HSE06 run on Ca-Ag-Al compound Ca2AgAl7 in P4mm, Pb(Ag), 1 out of 4 finished: average DOS within approximately ±0.4 eV of the Fermi level = 0.216 states/eV per atom
HSE06 run on Y3PbC in Pm-3m, Ge substituting for Pb, 1 in 8 finished: average DOS within approximately ±0.4 eV of the Fermi level = 0.384 states/eV per atom
HSE06 run on barium magnesium germanide Ba2Mg6Ge3 in P31m, Si(Ge), 1 out of 9 finished: average DOS within approximately ±0.4 eV of the Fermi level = 0.319 states/eV per atom
LDA (VWN) run on Zr-Cu-Al compound ZrCuAl in Imma finished: average DOS within approximately ±0.4 eV of the Fermi level = 0.964 states/eV per atom
optPBE-vdW run on lithium ruthenium tin oxide Li2RuSnO6 in Pnn2 finished: average DOS within approximately ±0.4 eV of the Fermi level = 0.346 states/eV per atom, spin polarization P close to the Fermi level = 48.48 %, maximum local spin moment = 1.238 Bohr magnetons
MS-B86bl run on NiAuSnSb in P3m1, Cd substituting for Sn, 1 in 9 finished: average DOS within approximately ±0.4 eV of the Fermi level = 0.449 states/eV per atom
r²SCAN-L run on Au-Ag compound AuAg2 in P-62m, Pd(Au) (site 1 of 2), 1 out of 9 finished: average DOS within approximately ±0.4 eV of the Fermi level = 0.278 states/eV per atom
r2SCAN run on Sr2MgZn in P4/mmm finished: average DOS within approximately ±0.4 eV of the Fermi level = 0.769 states/eV per atom
PBEsol run on HfZr3 in Pmm2 finished: average DOS within approximately ±0.4 eV of the Fermi level = 1.137 states/eV per atom
LDA run on In3AlAsSb3 in P3m1 finished: average DOS within approximately ±0.4 eV of the Fermi level = 0.072 states/eV per atom
r2SCAN run on Ba2InGa3Ge4 in P-4m2, neutral Ge vacancy (site 3 of 3), 30-atom cell finished: average DOS within approximately ±0.4 eV of the Fermi level = 0.350 states/eV per atom
PBEsol run on niobium telluride Nb5Te4 in I4/m, Al(Nb) (7-fold site), 6.67% Al-doped (remark: doubtful: it relaxed to a cell whose proportions differ from the given one's by over 8%) finished: average DOS within approximately ±0.4 eV of the Fermi level = 0.603 states/eV per atom